DFT results

At the HSE06 level, substitutional rhodium in diamond cubic elemental silicon (Fd3̄m, cubic) (charge 0, spin 1/2, about C3v symmetry, nucleus: Rh with 4 Si at 2.30 to 2.34 Å, part of the defect, 2.34 Å from the atom with the most spin) (remark: sensitive to the k-mesh) shows a net spin on the atom (in its Voronoi cell) of 0.238 electrons, a net p spin on the atom (in its PAW sphere) of 0.048 electrons and a net d spin on the atom (in its PAW sphere) of 0.092 electrons.